[PBEsol] InGaAsBi (space group Pmm2): volume = 30 Å³ per atom